First-principles data

1. tantalum diboride in P6/mmm, diffusion of interstitial Mn: optB86b-vdW on r2SCAN geometries (remark: not checked against measurements) migration barrier within the (001) plane 2.52 eV, migration barrier in all three dimensions 3.13 eV, dissolution energy of Mn at the rate-limiting saddle point (reference: bulk manganese) 7.52 eV, relative energy of the true interstitial configuration, referenced to the most stable configuration with the atom on a host site 2.35 eV, interstitial migration energy Em along a path that never takes a substitutional site 0.17 eV
2. Pd2Si in P-62m, Ag migration by the interstitial mechanism: optB86b-vdW on r2SCAN geometries (remark: not checked against measurements; the whole cell distorts, so it may depend on the cell's size) migration barrier within the (001) plane 3.39 eV, upper-bound activation energy for migration in three dimensions 3.39 eV, dissolution energy of Ag at the rate-limiting saddle point (reference: bulk silver) 4.36 eV
3. diffusion of the pair of substitutional B and a vacancy on Si sites in bulk C54 TiSi2: RPBE (remark: the same calculation in r2SCAN missed its lab check) Em 0.87 eV
4. TiTaN2 in I41/amd, diffusion of interstitial Be, ordered phase of the alloy: r2SCAN meta-GGA (remark: not checked against measurements) Em along [100] 1.78 eV, migration barrier in all three dimensions 1.81 eV, dissolution energy of Be at the rate-limiting saddle point (reference: bulk beryllium) 5.41 eV
5. Ni2Al3 in P-3m1, Co migration by the vacancy mechanism, on Al's site, paired with a vacancy of Al: PBEsol on r2SCAN geometries (remark: not checked against measurements; an upper bound; activation energies built on it missed their lab check) migration barrier within the (001) plane 1.22 eV, upper-bound activation energy for migration in three dimensions 1.45 eV, energy of the highest solute–vacancy exchange transition state above the lowest-energy solute–vacancy pair 1.22 eV
6. hafnium diboride in P6/mmm, Na diffusion via vacancies, Hf-site substitutional–vacancy pair, vacancy also on the Hf site: PBEsol on r2SCAN geometries (remark: not checked against measurements; activation energies built on it missed their lab check) migration barrier within the (001) plane 5.55 eV, upper-bound activation energy for migration in three dimensions 9.10 eV, energy of the highest solute–vacancy exchange transition state above the lowest-energy solute–vacancy pair 2.28 eV
7. OsAl in Pm-3m, Si diffusion via vacancies, Al-site substitutional–vacancy pair, vacancy also on the Al site: PBEsol on r2SCAN geometries (remark: not checked against measurements; an upper bound; activation energies built on it missed their lab check) migration barrier in all three dimensions 3.72 eV, energy of the highest solute–vacancy exchange transition state above the lowest-energy solute–vacancy pair 3.33 eV
8. diffusion of the pair of substitutional Ag and a vacancy on Ru sites along the Σ3 (112)[1-10] symmetric tilt grain boundary in CsCl-type RuAl: GGA-PBEsol (remark: not checked against measurements; a path might leave an antisite behind) Em along [11-1] 3.23 eV, lowest-direction migration energy relative to bulk 0.24 eV, migration barrier in the easiest direction minus the bulk's, plus the segregation energy -0.47 eV
9. trinickel silicide in Pm-3m, diffusion of interstitial Mg: RPBE on r2SCAN geometries (remark: not checked against measurements) migration barrier in all three dimensions 1.62 eV, dissolution energy of Mg at the rate-limiting saddle point (reference: bulk magnesium) 5.13 eV
10. iridium monosilicide in Pnma, Au diffusion via vacancies, replacing iridium, paired with an iridium vacancy, b the shortest and c the longest axis: optB86b-vdW on r2SCAN geometries (remark: not checked against measurements; an upper bound; activation energies built on it missed their lab check) Em along [010] 2.86 eV, upper bound on the migration barrier within the (001) plane 3.06 eV, upper-bound activation energy for migration in three dimensions 3.06 eV, energy of the highest solute–vacancy exchange transition state above the lowest-energy solute–vacancy pair 2.64 eV
11. nickel disilicide in Fm-3m, Ir diffusion via vacancies, begun from Ir on an Si site and an Si vacancy, lowest pair configuration with Ir relocated to an Ni site: RPBE on r2SCAN geometries (remark: not checked against measurements; an upper bound; activation energies built on it missed their lab check) migration barrier in all three dimensions 1.39 eV, energy of the highest solute–vacancy exchange transition state above the lowest-energy solute–vacancy pair 0.68 eV
12. diffusion of the pair of substitutional Mn and a vacancy on Al sites in bulk CsCl-type IrAl: r2SCAN meta-GGA (remark: not checked against measurements) Em 3.12 eV
13. Hf in P63/mmc, Mg migration by the vacancy mechanism, on Hf's site, paired with a vacancy of Hf: optB86b-vdW on r2SCAN geometries (remark: not checked against measurements) migration barrier within the (001) plane 0.90 eV, upper-bound activation energy for migration in three dimensions 1.00 eV, energy of the highest solute–vacancy exchange transition state above the lowest-energy solute–vacancy pair 0.81 eV, Eb(solute–vacancy), with Eb > 0 for attraction 0.02 eV
14. diffusion of the pair of substitutional Al and a vacancy on Si sites in bulk C11b WSi2: GGA-PBEsol (remark: not checked against measurements) Em 0.67 eV
15. diffusion of the pair of substitutional Si and a vacancy on Al sites along the (112)[1-10] symmetric tilt grain boundary in θ-CuAl2: RPBE (remark: not checked against measurements; the defect's lowest form includes an antisite, and might come apart; a lower path may exist) Em along [1-10] 1.17 eV, Em along [11-1] 1.13 eV, lowest-direction migration energy relative to bulk 0.43 eV, migration barrier in the easiest direction minus the bulk's, plus the segregation energy -0.62 eV
16. dinickel silicide in Pnma, Ag diffusion via vacancies, replacing nickel, paired with a nickel vacancy, b the shortest and c the longest axis: optB86b-vdW on r2SCAN geometries (remark: not checked against measurements; activation energies built on it missed their lab check) Em along [010] 1.22 eV, upper bound on the migration barrier within the (001) plane 1.36 eV, upper-bound activation energy for migration in three dimensions 1.55 eV, energy of the highest solute–vacancy exchange transition state above the lowest-energy solute–vacancy pair 1.21 eV
17. substitutional Co–V_Ni pair diffusion along the Σ3 (111)[1-10] symmetric tilt grain boundary in CsCl-type NiAl: r2SCAN meta-GGA (remark: not checked against measurements; a lower path may exist) Em along [1-10] 2.83 eV, Em along [11-2] 2.83 eV, lowest-direction migration energy relative to bulk -0.36 eV, migration barrier in the easiest direction minus the bulk's, plus the segregation energy -0.68 eV
18. W in Pm-3n, Y migration by the vacancy mechanism, on W's site, paired with a vacancy of W: r2SCAN meta-GGA (remark: not checked against measurements) Em along [010] 4.27 eV, upper-bound activation energy for migration in three dimensions 5.01 eV, energy of the highest solute–vacancy exchange transition state above the lowest-energy solute–vacancy pair 4.24 eV, Eb(solute–vacancy), with Eb > 0 for attraction 2.10 eV
19. disilicon dinitride oxide in Cmc21, diffusion of interstitial Cu, path: the lowest for long-range travel along one line, charge 0: GGA-PBEsol (remark: not checked against measurements) migration energy 0.24 eV, activation volume for migration (positive when the barrier increases with pressure) 0.4 Å^3
20. molybdenum mononitride in Pnma, diffusion of interstitial Pd, b < c < a: r2SCAN meta-GGA (remark: not checked against measurements; the perfect host can distort, which makes this less sure) Em along [010] 2.20 eV, migration barrier in all three dimensions 2.54 eV, dissolution energy of Pd at the rate-limiting saddle point (reference: bulk palladium) 10.29 eV, relative energy of the true interstitial configuration, referenced to the most stable configuration with the atom on a host site 0.95 eV, interstitial migration energy Em along a path that never takes a substitutional site 1.59 eV
21. zinc-blende ZnS in F-43m, diffusion of interstitial Co, path: the lowest for long-range travel, charge +1: r2SCAN meta-GGA (remark: not checked against measurements) migration energy 0.59 eV, activation volume for migration (positive when the barrier increases with pressure) 6.5 Å^3, lowest slope of migration energy vs. tensile biaxial strain in the (001) plane among hop orientations -37 meV/%, strain derivative of the migration barrier for biaxial strain in the (001) plane (tensile positive), maximum over orientations -20 meV/%, min. dE_m/dε over orientations (uniaxial stress ∥ [110], tensile ε > 0) -28 meV/%, upper limit over orientations of the slope of hopping barrier versus tensile strain, uniaxial loading along [110] -6 meV/%
22. diffusion of the Si self-interstitial along the coincidence interface of B20 CoSi(001) with TiN(001), lattices matched 4:9 by surface cells, in-plane rotation 0°, TiN lattice strained to fit by -2.4% and -2.4%: RPBE (remark: the same calculation in r2SCAN missed its lab check; an idealized interface; not relaxed in its magnetic state; the interface was relaxed in a higher electronic state) Em along [100] 1.92 eV, Em along [010] 1.59 eV
23. diffusion of the pair of substitutional P and a vacancy on Al sites along the Σ5 (210)[001] symmetric tilt grain boundary in L12 Al3Sc: RPBE (remark: not checked against measurements) Em along [001] 0.97 eV, Em along [1-20] 1.02 eV, lowest-direction migration energy relative to bulk -0.11 eV, migration barrier in the easiest direction minus the bulk's, plus the segregation energy -1.62 eV
24. gold in Fm-3m, K diffusion via vacancies, Au-site substitutional–vacancy pair, vacancy also on the Au site: RPBE on r2SCAN geometries (remark: not checked against measurements) migration barrier in all three dimensions 0.49 eV, energy of the highest solute–vacancy exchange transition state above the lowest-energy solute–vacancy pair 0.49 eV, Eb(solute–vacancy), with Eb > 0 for attraction 0.44 eV
25. zircon (ZrSiO4), diffusion of interstitial N, path: the lowest for long-range travel, charge +3: HSE06 hybrid DFT (remark: not checked against measurements) migration energy 2.66 eV, activation volume for migration (positive when the barrier increases with pressure) 2.2 Å^3, rate of change of the diffusion barrier with equibiaxial tensile strain in the (001) plane 16 meV/%, min. dE_m/dε over orientations (uniaxial stress ∥ [100], tensile ε > 0) -25 meV/%, upper limit over orientations of the slope of hopping barrier versus tensile strain, uniaxial loading along [100] 40 meV/%
26. C in Fd-3m, Ru migration by the interstitial mechanism, path: the lowest for long-range travel, charge 0: GGA-PBEsol (remark: a change of spin could lower the barrier) migration energy 4.13 eV
27. rhodium silicide in Pnma, Ta diffusion via vacancies, replacing rhodium, paired with a rhodium vacancy, b the shortest and c the longest axis: RPBE on r2SCAN geometries (remark: not checked against measurements; an upper bound; activation energies built on it missed their lab check) Em along [010] 2.59 eV, upper bound on the migration barrier within the (001) plane 2.76 eV, upper-bound activation energy for migration in three dimensions 3.04 eV, energy of the highest solute–vacancy exchange transition state above the lowest-energy solute–vacancy pair 1.95 eV
28. zirconium monocarbide in Fm-3m, Pd diffusion via vacancies, Zr-site substitutional–vacancy pair, vacancy also on the Zr site: RPBE on r2SCAN geometries (remark: not checked against measurements; a lower path may be missing; activation energies built on it missed their lab check) migration barrier in all three dimensions 4.47 eV, energy of the highest solute–vacancy exchange transition state above the lowest-energy solute–vacancy pair 4.32 eV
29. tantalum mononitride in P-62m, diffusion of interstitial Zn: PBEsol on r2SCAN geometries (remark: not checked against measurements) Em along [001] 2.52 eV, migration barrier in all three dimensions 2.96 eV, relative energy of the true interstitial configuration, referenced to the most stable configuration with the atom on a host site 1.29 eV, interstitial migration energy Em along a path that never takes a substitutional site 1.24 eV
30. wurtzite beryllia, diffusion of interstitial Zn, path: the lowest for long-range travel within one plane, charge +2: r2SCAN meta-GGA (remark: not checked against measurements) migration energy 1.08 eV, activation volume for migration (positive when the barrier increases with pressure) 0.8 Å^3, rate of change of the diffusion barrier with equibiaxial tensile strain in the (001) plane 13 meV/%, min. dE_m/dε over orientations (uniaxial stress ∥ [100], tensile ε > 0) -2 meV/%, upper limit over orientations of the slope of hopping barrier versus tensile strain, uniaxial loading along [100] 15 meV/%
31. zirconium in P63/mmc, Ca diffusion via vacancies, Zr-site substitutional–vacancy pair, vacancy also on the Zr site: PBEsol on r2SCAN geometries (remark: not checked against measurements) migration barrier in all three dimensions 0.70 eV, energy of the highest solute–vacancy exchange transition state above the lowest-energy solute–vacancy pair 0.18 eV, Eb(solute–vacancy), with Eb > 0 for attraction 0.26 eV
32. ditungsten nitride in I41/amd, diffusion of interstitial Co: HSE06 on r2SCAN geometries (remark: not checked against measurements; the host's order may not be its lowest; a lower, disordered structure isn't counted; a hybrid on so coarse a k-mesh is unreliable in a metal) migration barrier in all three dimensions 1.89 eV